First-principles data

NH4I7 (space group R3m) | DD-r2SCANH with spin-orbit coupling | smallest vertical gap relative to the band gap Eg, both from DD-r2SCANH: 0.00 eV